Eu2PI (space group R-3m) by r2SCAN+rVV10 -> I-site V_zz 2.39 ×10²¹ V/m², EFG asymmetry parameter η at the I site 0.00, unsigned quadrupole coupling constant (QCC) of I 39.8 MHz, highest pure quadrupole resonance frequency of iodine 11.9 MHz
Mg3CuZn2 (space group Cmmm) by r2SCAN -> Cu-site V_zz -0.95 ×10²¹ V/m², EFG asymmetry parameter η at the Cu site 0.45, unsigned quadrupole coupling constant (QCC) of Cu 5.05 MHz, highest pure quadrupole resonance frequency of copper 2.61 MHz
CaGa3Al4 (space group P4/mmm) by r2SCAN -> Ca-site V_zz 0.39 ×10²¹ V/m², EFG asymmetry parameter η at the Ca site 0.00, unsigned quadrupole coupling constant (QCC) of Ca 0.380 MHz, highest pure quadrupole resonance frequency of calcium 0.081 MHz, Al-site V_zz -1.17 ×10²¹ V/m², EFG asymmetry parameter η at the Al site 0.52
stannite Cu2ZnSiS4 (space group I-42m) by r2SCAN -> Cu-site V_zz -1.84 ×10²¹ V/m², EFG asymmetry parameter η at the Cu site 0.00, unsigned quadrupole coupling constant (QCC) of Cu 9.79 MHz, highest pure quadrupole resonance frequency of copper 4.89 MHz, Zn-site V_zz 3.33 ×10²¹ V/m², EFG asymmetry parameter η at the Zn site 0.00
Rh2GeP (space group Pmc21) by r2SCAN -> Ge-site V_zz -8.43 ×10²¹ V/m², EFG asymmetry parameter η at the Ge site 0.73, unsigned quadrupole coupling constant (QCC) of Ge 40.0 MHz, highest pure quadrupole resonance frequency of germanium 6.36 MHz, P-site V_zz 5.24 ×10²¹ V/m², EFG asymmetry parameter η at the P site 0.85
RbPaWO6 (space group Imma) by r2SCAN -> Rb-site V_zz 0.35 ×10²¹ V/m², EFG asymmetry parameter η at the Rb site 0.66, unsigned quadrupole coupling constant (QCC) of Rb 1.14 MHz, highest pure quadrupole resonance frequency of rubidium 0.607 MHz, Pa-site V_zz 15.2 ×10²¹ V/m², EFG asymmetry parameter η at the Pa site 0.17
KSc2F7 (space group Cmmm) by r2SCAN -> K-site V_zz -2.10 ×10²¹ V/m², EFG asymmetry parameter η at the K site 0.50, unsigned quadrupole coupling constant (QCC) of K 3.06 MHz, highest pure quadrupole resonance frequency of potassium 1.59 MHz, Sc-site V_zz 0.75 ×10²¹ V/m², EFG asymmetry parameter η at the Sc site 0.28
Sr2CuF7 (space group C2/c) by r2SCAN -> Sr-site V_zz -3.87 ×10²¹ V/m², EFG asymmetry parameter η at the Sr site 0.96, unsigned quadrupole coupling constant (QCC) of Sr 28.5 MHz, highest pure quadrupole resonance frequency of strontium 4.38 MHz, Cu-site V_zz -29.5 ×10²¹ V/m², EFG asymmetry parameter η at the Cu site 0.04
BaGe3 (space group P63/mmc) by r2SCAN -> Ba-site V_zz 2.57 ×10²¹ V/m², EFG asymmetry parameter η at the Ba site 0.00, unsigned quadrupole coupling constant (QCC) of Ba 14.7 MHz, highest pure quadrupole resonance frequency of barium 7.33 MHz, Ge-site V_zz 8.26 ×10²¹ V/m², EFG asymmetry parameter η at the Ge site 0.60
Sr4CdTl3 (space group I4/mmm) by r2SCAN -> Sr-site V_zz -0.79 ×10²¹ V/m², EFG asymmetry parameter η at the Sr site 0.54, unsigned quadrupole coupling constant (QCC) of Sr 5.86 MHz, highest pure quadrupole resonance frequency of strontium 0.953 MHz, Cd-site V_zz -0.43 ×10²¹ V/m², EFG asymmetry parameter η at the Cd site 0.00
Ca3MgGa3 (space group Cmcm) by r2SCAN -> Mg-site V_zz 2.14 ×10²¹ V/m², EFG asymmetry parameter η at the Mg site 0.05, unsigned quadrupole coupling constant (QCC) of Mg 10.3 MHz, highest pure quadrupole resonance frequency of magnesium 3.09 MHz
KMnCrF6 (space group P-31c) by r2SCAN+U -> F-site V_zz 6.98 ×10²¹ V/m², EFG asymmetry parameter η at the F site 0.69